LaCuS2 (P21/c), interstitial H | the study of a defect in HSE06 (on r2SCAN's structures) | donor level below the CBM (HSE06) 0.97 eV | HSE06 acceptor ionisation energy of the defect, measured from the top of the valence band 1.23 eV | HSE06 energy separation between the deepest defect level and the nearest band edge 0.97 eV
LiMgH3 (R3c), Ca(Li) | the study of a defect in HSE06 (on r2SCAN's structures) | donor level below the CBM (HSE06) 0.34 eV | HSE06 energy separation between the deepest defect level and the nearest band edge 0.34 eV